Calculated properties

one-shot HSE06 on r2SCAN+rVV10 orbitals and geometries gives an isolated slab with 8 metal-atom layers built from bulk non-polar Pbcn HfO2 in the (011) orientation (indexed with a = 4.9 Å, b = 5.7 Å, c = 5.2 Å, coverage of 3 H2O per 38 Å² on each surface) (remark: not checked against measurements; sensitive to the arrangement of H; the k-mesh can miss a band edge) an ionization energy averaged over both surfaces of 7.36 eV, an E_vac − E_CBM averaged over both faces of 0.83 eV and a theoretical bandgap energy (counting any surface states) of 6.5 eV.
one-shot HSE06 on r2SCAN+rVV10 orbitals and geometries gives a free-standing (001) film of 6 cation layers cut from polar orthorhombic (Pca21) ZrO2 (polar axis c, 1×2 cell, with 2 × (OH⁻ added on the positive face and H⁺ added on the negative face), doped with 1 Mg for Zr and 1 O vacancy per 53 Å² cell, dopants in the middle layers) (remark: not checked against measurements; the doped film is only metastable; sensitive to the arrangement of H; the k-mesh can miss a band edge) an IE (positive polar face) of 7.36 eV, an ionisation energy at the polarisation's negative face of 7.83 eV, an electron affinity χ of the positively poled surface of 2.13 eV, an electron affinity of the negative polar surface of 2.61 eV and a theoretical bandgap energy (counting any surface states) of 5.2 eV.
r2SCAN+rVV10 gives a free-standing (001) film of 10 cation layers cut from rutile (P42/mnm) SnO2 (with 1 HF taken up on each face per 23 Å² cell) (remark: not checked against measurements; sensitive to the arrangement of H; the k-mesh can miss a band edge) an ionization energy (IE) on the side with the higher vacuum energy of 8.56 eV, a lower of the two faces' vacuum levels minus the valence band edge energy of 8.50 eV, an electron affinity of the surface with the higher vacuum level of 6.46 eV, an electron affinity (EA) on the lower-vacuum-level side of 6.40 eV and a theoretical bandgap energy (counting any surface states) of 2.1 eV.
r2SCAN+rVV10 gives a slab model of the orthorhombic Pca21 ZrO2 (001) surface (free-standing, 6 cation layers) (1×2 slab, polar c axis, OH⁻ and H⁺ adsorbed on the positive and negative faces respectively (2 each), 2 Gd-for-Zr substitution and 1 O vacancy, counts per 53 Å² cell, dopants mid-slab) (remark: not checked against measurements; the doped film is only metastable; sensitive to the arrangement of H; the k-mesh can miss a band edge; 4f levels left out) an IE (positive polar face) of 6.55 eV, an ionisation energy at the polarisation's negative face of 7.04 eV, an electron affinity χ of the positively poled surface of 2.57 eV, an electron affinity of the negative polar surface of 3.06 eV and a theoretical bandgap energy (counting any surface states) of 4.0 eV.
r2SCAN+rVV10 predicts that a (10-10) slab in vacuum with 6 cation layers cleaved from bulk wurtzite ZnO (space group P6_3mc) (dopants in the second cation layer: 1 Be for Zn in a bare 2×1 cell of 34 Å²) (remark: not checked against measurements; the k-mesh can miss a band edge) has an ionisation energy I for the face near the dopant sites of 5.97 eV, a VBM depth below the far-side vacuum level of 5.91 eV, a χ (dopant-side surface) of 4.82 eV, an electron affinity χ on the far side of the film of 4.76 eV and a theoretical bandgap energy (counting any surface states) of 1.2 eV.
r2SCAN+rVV10 predicts that an m-Hf0.5Zr0.5O2 (110) slab in vacuum (P21/c, 8 cation layers) (Hf/Zr alternating plane by plane, coverage of 3 added O (as peroxide) per 38 Å² on each face) (remark: the same calculation in HSE06 missed its lab check; the k-mesh can miss a band edge) has a bulk-referenced ionization potential on the side with the higher vacuum level of 8.43 eV and an IP (bulk VBM, lower-vacuum-level side) of 7.92 eV.
one-shot HSE06 on r2SCAN+rVV10 orbitals and geometries predicts that a free-standing SnO2(110) thin film (rutile, P42/mnm, 6 cation layers) (2×1, bare, 1 Ti for Sn per cell (43 Å²), dopants in the topmost cation layer) (remark: not checked against measurements; the k-mesh can miss a band edge) has an ionisation energy I for the face near the dopant sites of 8.05 eV, a VBM depth below the far-side vacuum level of 8.64 eV, a χ (dopant-side surface) of 5.65 eV, an electron affinity χ on the far side of the film of 6.25 eV and a theoretical bandgap energy (counting any surface states) of 2.4 eV.
one-shot HSE06 on r2SCAN+rVV10 orbitals and geometries predicts that a slab model of the orthorhombic Pca21 ZrO2 (010) surface (free-standing, 6 cation layers) (polar axis ∥ c, uncapped, 2×1 cell, Zr-site Sr doping in the surface cation plane, 1 Sr and 1 O vacancy per 54 Å²) (remark: not checked against measurements; the k-mesh can miss a band edge) has an ionisation energy I for the face near the dopant sites of 7.37 eV, a VBM depth below the far-side vacuum level of 8.76 eV, a χ (dopant-side surface) of 2.13 eV, an electron affinity χ on the far side of the film of 3.53 eV and a theoretical bandgap energy (counting any surface states) of 5.2 eV.
one-shot HSE06 on r2SCAN+rVV10 orbitals and geometries gives a slab model of the orthorhombic Pca21 ZrO2 (100) surface (free-standing, 3 cation layers) (bare slab, polar direction along c) (remark: this method missed its lab check; it may have no barrier to the lower form; only metastable; the k-mesh can miss a band edge) a bulk-referenced ionization potential on the side with the higher vacuum level of 8.61 eV and an IP (bulk VBM, lower-vacuum-level side) of 8.37 eV.
r2SCAN+rVV10 predicts that an m-HfO2 (001) slab in vacuum (P21/c, 6 cation layers) (2×1 cell, bare, 2 In and 1 V_O per 53 Å² cell with In substituted for Hf, dopants in the middle layers) (remark: not checked against measurements; the k-mesh can miss a band edge) has an ionization energy (IE) on the side with the higher vacuum energy of 7.41 eV, a lower of the two faces' vacuum levels minus the valence band edge energy of 6.90 eV, an electron affinity of the surface with the higher vacuum level of 4.47 eV, an electron affinity (EA) on the lower-vacuum-level side of 3.96 eV and a theoretical bandgap energy (counting any surface states) of 2.9 eV.
one-shot HSE06 on r2SCAN+rVV10 orbitals and geometries predicts that a T-phase (P42/nmc) ZrO2 (101) film with 6 layers of metal ions and vacuum on both sides (Miller indices referred to the 3.6 × 3.6 × 5.2 Å cell, 2 H2O per face, 2 Al_Zr + 1 V_O per 45 Å² surface cell, dopants in the middle layers) (remark: not checked against measurements; the doped film is only metastable; sensitive to the arrangement of H; the k-mesh can miss a band edge) has an ionization energy (IE) on the side with the higher vacuum energy of 7.73 eV, a lower of the two faces' vacuum levels minus the valence band edge energy of 7.13 eV, an electron affinity of the surface with the higher vacuum level of 2.68 eV, an electron affinity (EA) on the lower-vacuum-level side of 2.08 eV and a theoretical bandgap energy (counting any surface states) of 5.1 eV.
one-shot HSE06 on r2SCAN+rVV10 orbitals and geometries predicts that I41/amd TiO2 (anatase) as a freestanding (101) slab 6 cation layers thick (bare 2×1 supercell of 39 Å² with 1 La substituting for Ti and 1 interstitial H, dopants in the surface cation layer) (remark: not checked against measurements; the k-mesh can miss a band edge) has an ionisation energy I for the face near the dopant sites of 6.08 eV and a VBM depth below the far-side vacuum level of 8.38 eV.